DFT results

Within GW (G0W0@r²SCAN), orthorhombic GeS (start: r²SCAN) is found to have a calculated band-gap energy of 1.70 eV. As measured, it has a band gap of 1.65 eV (orthorhombic, direct).
Within HSE06, rhombohedral Sr3Bi2Te2S4 in No. 166 is found to have a calculated band-gap energy of 1.45 eV.
Within HSE06, tetragonal Sr8Co8O23 in No. 139 is found to have a calculated band-gap energy of 0.00 eV.
Within DD-RSH-CAM with spin-orbit coupling, langbeinite-type Ba2Zr2Si3O12 is found to have a calculated band-gap energy of 8.05 eV.
Within r2SCAN, cubic CrTi15N16 in No. 229 is found to have a calculated band-gap energy of 0.00 eV.
rhombohedral ZnInPSe in No. 160 was studied in r²SCAN+rVV10, where its calculated band-gap energy equals 1.30 eV.
tetragonal KTl(CN)4 in No. 88 was studied in HSE06, where its calculated band-gap energy equals 7.08 eV.
BiInS2 in Cmcm was studied in HSE06, where its calculated band-gap energy equals 0.00 eV.